ScTaPt4Ga2 in P-6m2
functional: HSE12s+SOC
density of states within about 0.2 eV of the Fermi level: 0.339 states/eV per atom

OsSe2Br12 in C2/m
functional: HSE06
largest spin moment on one atom: 1.436 μB

Ga2TeS in P4/mmm
functional: r2SCAN
lowest optical phonon at the zone centre (negative if imaginary): -141.9 cm⁻¹

SbAs3Se6 in P21/m, +1.6% strain applied along the [100] axis
functional: rev-vdW-DF2
hole mass (harmonic mean over directions): 0.528 m_e
energy relative to the unstrained cell: 0.651 meV/atom
uniaxial stress, positive in tension: 0.535 GPa

Ti2NbMoSe8 in Cm
functional: r2SCAN+rVV10
magnetic moment: 0.18 μB per atom

Sr2Bi2O2Se3 in C2/m, at 6 GPa
functional: HSE06
longest distance from Sr to its first shell of neighbours: 2.448 Å
change in volume: -10.44 %

Sc2Ti6N in Fm-3m
functional: optB86b-vdW
density of states within about 0.2 eV of the Fermi level: 1.273 states/eV per atom

sodium titanium disulfide (NaTiS2) in P-3m1
functional: HSE06
remark: doubtful: a missing or small moment may come from starting with too little spin, or none
density of states within about 0.2 eV of the Fermi level: 0.463 states/eV per atom
mean Fermi velocity: 4.182 10⁵ m/s

PtMoO4 in P2/c, using the NiMoO4 cell parameters
functional: r2SCAN
mean distance to the nearest neighbour: 1.960 Å
mean distance from the Pt site to its 6 nearest neighbours: 2.000 Å

V4ZnAlC2 in P-6m2, +1% uniaxial strain along [1-100]
functional: PBEsol
volume: 11.7 Å³ per atom

Ag2GeS3 in Cmc21, -2.4% uniaxial strain along [010]
functional: HSE06
longest distance from Ag to its first shell of neighbours: 2.605 Å
mean transverse strain: 0.893 %

Hg7S2Se2Te3 in R3m
functional: r2SCAN
lattice constant a: 4.448 Å
lattice constant c: 76.29 Å
density: 7.658 g/cm³
mean distance to the nearest neighbour: 2.675 Å